Computed values

GaPTe2 (R-3m, no. 166) by PET-OMat-S (machine-learned potential) => compression modulus 58 GPa